Computed values

Calculations on GaScSi2O7 (C2) with PBEsol yield a bulk elastic modulus of 171 GPa.

Calculations on lanthanum yttrium sulfide (LaYS2) (R-3m) with r2SCAN yield an average volume per atom of 23 A^3/atom.

Calculations on a (001) slab of intermetallic Ti2Rh (Cmcm) (8.7 Å film) with r²SCAN+D3(BJ)-ATM (remark: doubtful: it includes the strain energy of another functional's geometry) yield a specific surface energy of 2.3 J/m².

Calculations on neutral antisite tantalum on the molybdenum sublattice (next to 8 Mo) in intermetallic Ta3Mo5 (Im-3m) (32-atom cell) with optB88-vdW yield a density of states within about 0.4 eV of the Fermi energy of 0.592 states/eV per atom.